Computed values

When H2 adsorbed on methylated amorphous SiO2 (a model of SiOCH), with 2.8 Si-CH3 and 1.4 OH per nm², carrying the product of O-H* + RuCp2 → O-Ru(C5H5)* + CpH (1.45 nm² cell) is calculated with rev-vdW-DF2//r2SCAN+rVV10 (remark: not checked against measurements; one patch of a glass that a learned potential made; the slab may have a lower form), the molecular adsorption energy (negative if bound) is -0.40 eV.

When Zn incorporated on the Ga sublattice neighboring O incorporated on the P sublattice in gallium phosphide (total magnetic moment 0 μB for q = 0 and 1 μB for q = -1) is calculated with HISS (remark: one charge is never the lowest (negative U); one vibration describes it poorly; from an extrapolated curve; such barriers missed their lab check, and real ones can be far lower), the classical electron trapping barrier from configuration-coordinate potential energy curves, defect charge 0 before capture is 0.01 eV.

When the reaction SiCl2SiCl3* → SiCl3* + SiCl2* on Si-terminated C54-TiSi2(111) precovered with 8.8 Si per nm² (periodic surface cell of 1.36 square nanometres) is calculated with rev-vdW-DF2 (remark: the barrier may be too high, as the path starts above the reactants' lowest state), the breaking Si–Si bond length in the transition state is 2.73 Å, the ν‡ (magnitude of the imaginary frequency, fixed slab) is 57 cm⁻¹, the net charge on the adsorbate at the saddle point (Bader partitioning) is -0.30 e and the zero-point vibrational energy correction to the forward reaction barrier is -0.05 eV.

We ran optB88-vdW//rev-vdW-DF2 on the conversion of adsorbed CH2CHCO and adsorbed oxygen into adsorbed CHCHCO and adsorbed OH on Ru(0001) (remark: the same calculation in rev-vdW-DF2 missed its lab check) and found that its energy barrier measured from the isolated adsorbed reactants is 1.51 eV.

We ran ωB97M-V/C-PCM//B3LYP-D4 on the aqueous cleavage of the Ge-O bond of GeCl(OH)2-OGeH3 (a cluster model of GeO2) by HF with H3O⁺ (3 further explicit waters, etchant at 1 mol/L, its parts already together, associative path) (remark: this method missed its lab check) and found that its free energy of activation ΔG_act (25 °C, max. rise from reactants or any prior minimum) is 49.5 kJ/mol and its log₁₀(k_TST/s⁻¹) per bond (25 °C, [preassociated etchant] = 1 M) is 4.1.

We ran DFT-r2SCAN on a Zn atom (bonded to 4 O; 4.00 Å from the defect) at an O vacancy (charge +2; the missing O was bonded to 2 In and 1 Zn; nearest metals In at 2.1 Å, In at 2.4 Å, Zn at 2.7 Å, Ga at 3.1 Å and Zn at 3.4 Å) in a-InGaZnO (In:Ga:Zn = 2:1:2) (remark: not checked against measurements; a learned potential made the glass; without the cell's charged background, about 0.2 eV higher per unit of positive charge; with the core hole its sign may differ) and found that its Zn 1s BE shift (initial state only) vs. mean Zn BE of the defect-free film is 0.33 eV and its Zn 1s binding energy shift in the initial-state approximation, relative to the same atom without the defect is 0.22 eV.

When Pd incorporated on the Zr sublattice in ferroelectric orthorhombic zirconia is calculated with DFT-r2SCAN (remark: the spin is unsure), the Pd site-projected magnetic moment inside the PAW augmentation sphere, defect charge -1 is 0.62 Bohr magnetons and the Pd site-projected magnetic moment inside the PAW augmentation sphere, defect charge -3 is 0.78 Bohr magnetons.

We ran r2SCAN+rVV10//rev-vdW-DF2 on the reaction Ti(CH3CH(CH2)CH3)CpCl2* → TiCpCl2* + CH3CH(CH2)CH3* on Al-terminated Al3Ti(110) (remark: this method puts whole depositions too far uphill; may include the slab's own magnetism) and found that its reaction energy E_rxn, non-interacting separate adsorbates is -1.00 eV.

We ran B2GP-PLYP-D3(BJ)//ωB97X-D3(BJ) on the gas-phase dissociation MoO2(OMe)2 → MoO2(OMe) + OCH3 (remark: not checked against measurements) and found that its bond dissociation energy D_0 is 4.29 eV.

When an N atom (in C9H17HfN2O3; bonded to 2 C and Hf, and to Hf of the surface; one of 2 alike) of the adsorbed product of the step O-Hf(C5H5)(NMe2)2* + O3 → O-Hf(C5H5)(NMe2)(NMeCH2-OOOH)* (earlier: HfCp(NMe2)3 binds at O-H and loses NMe2 as HNMe2) on hydroxylated (-111) surface of monoclinic HfO2 with 2.3 terminal and 2.3 bridging OH groups per nm² (surface coverage 0.76 nm⁻²) is calculated with HSE06 ΔSCF on r2SCAN+rVV10 geometries (remark: its lab check passed, but had no case like this; the product may have lower forms), the nitrogen 1s ionisation energy referred to the adsorbate-free surface's vacuum level after calibration against a single measured line is 403.27 eV.

When a C atom (in C7H9Ru; bonded to 3 H and C) of the adsorbed product of the step N-H* + Ru(EtCp)2 → N-Ru(EtCp)* + EtCpH on β-Si3N4(0001) with 6.0 NH2 and 6.0 NH per nm² (coverage 0.67 per nm²) is calculated with PBEsol ΔSCF on r2SCAN+rVV10 geometries (remark: its lab check passed, but had no case like this; the product may have lower forms), the carbon 1s ionisation energy referred to the adsorbate-free surface's vacuum level after calibration against a single measured line is 289.00 eV.

When an isolated pair of neutral Be and As atoms (lowest electronic state found, relative to the separate atoms) is calculated with scalar-relativistic ωB97M-V (remark: not checked against measurements), the pair interaction energy at an interatomic distance of 0.8 Å is 65.22 eV, the pair interaction energy at an interatomic distance of 0.9 Å is 42.82 eV, the pair interaction energy at an interatomic distance of 1 Å is 28.80 eV, the pair interaction energy at an interatomic distance of 1.1 Å is 19.39 eV, the pair interaction energy at an interatomic distance of 1.2 Å is 12.80 eV and the pair interaction energy at an interatomic distance of 1.3 Å is 8.217 eV.

We ran r2SCAN+rVV10 on an α-In2Se3-type monolayer of In2S3 (at +4% biaxial strain, relaxed from a polar start, fourfold metal below and sixfold above) (remark: not checked against measurements) and found that its cell parameter a is 4.024 Å, its thickness measured from the bottom atomic plane to the top atomic plane is 6.15 Å, its height of the middle anion above the metals' mean is 0.403 Å, its out-of-plane 2D polarization (positive upward) is -13.71 pC/m, its electrostatic potential difference (top vacuum minus bottom vacuum) is -1.549 V and its mean in-plane 2D stress (positive if tensile) is 4.14 N/m.

We ran ωB97M-V//ωB97X-D3(BJ) on gaseous RhBr(CO)⁺ (cation of: bromo(carbonyl)rhodium) and found that its spin degeneracy of the electronic ground state is 2.

When Ru incorporated on the Y sublattice in trigonal yttrium oxyfluoride (μ_i = μ_i(pure element) for every species) is calculated with rev-vdW-DF2 with HSE06 band edges (remark: not checked against measurements), the defect formation enthalpy with the Fermi energy at midgap is 10.25 eV and the lowest-formation-energy charge state at midgap is 0.00 e.

We ran DFT-r2SCAN on an O atom (bonded to 1 Ga and 3 Zn at 1.81 to 2.32 Å) in underdense amorphous InGaZnO4 of density 4.75 g/cm³ (non-defective cell, melt-quench realization 3) (remark: such values missed their lab check; a learned potential made the glass) and found that its ¹⁷O quadrupolar coupling constant C_Q is 3.21 MHz and its electric-field-gradient (EFG) asymmetry η is 0.51.